{"formula": "pre-reaction complex of the gas-phase protolysis ReCl5 + H2O2 → Re(OOH)Cl4 + HCl", "case": "triplet", "xc": "ωB97X-D3(BJ)", "H–Cl separation for the bond created by the reaction [Å]": 2.21, "Mayer bond index of the H-Cl bond that the reaction creates": 0.09}
{"formula": "SnCl4 + HBr → SnBrCl3 + HCl protolysis transition state in the gas phase", "case": "singlet path", "xc": "ωB97X-D3(BJ)", "H···Cl separation in the nascent bond [Å]": 1.51, "Mayer's bond order for the nascent hydrogen-chlorine bond": 0.51}
{"formula": "the transition state of the gas-phase protolysis TiCpCl3 + HBr → TiCpBrCl2 + HCl", "case": "singlet path", "xc": "ωB97X-D3(BJ)", "H···Cl separation in the nascent bond [Å]": 1.61, "Mayer's bond order for the nascent hydrogen-chlorine bond": 0.37}
{"formula": "pre-reaction complex of the gas-phase protolysis W(CH3O)Cl4 + CH3OH → W(CH3O)2Cl3 + HCl", "case": "doublet", "xc": "ωB97X-D3(BJ)", "H–Cl separation for the bond created by the reaction [Å]": 2.38, "Mayer bond index of the H-Cl bond that the reaction creates": 0.04}
{"formula": "gas-phase reaction SiHClI2 + HI → SiHI3 + HCl", "xc": "ωB97X-D3(BJ)", "newly formed H–Cl bond distance in product 2 [Å]": 1.28, "Mayer's bond order for the new hydrogen-chlorine bond in the second-listed product": 0.99}
{"formula": "SiCl3F + HF → SiCl2F2 + HCl protolysis transition state in the gas phase", "case": "singlet path", "xc": "ωB97X-D3(BJ)", "H···Cl separation in the nascent bond [Å]": 1.69, "Mayer's bond order for the nascent hydrogen-chlorine bond": 0.34}
{"formula": "BCl(OCH3)2 + CH3OH → B(OCH3)3 + HCl protolysis transition state in the gas phase", "case": "singlet path", "xc": "ωB97X-D3(BJ)", "H···Cl separation in the nascent bond [Å]": 1.82, "Mayer's bond order for the nascent hydrogen-chlorine bond": 0.32}
{"formula": "the reactant complex of the gas-phase protolysis MoCl4 + CH3CH2OH → Mo(CH3CH2O)Cl3 + HCl", "case": "triplet", "xc": "ωB97X-D3(BJ)", "H–Cl separation for the bond created by the reaction [Å]": 2.67, "Mayer bond index of the H-Cl bond that the reaction creates": 0.00}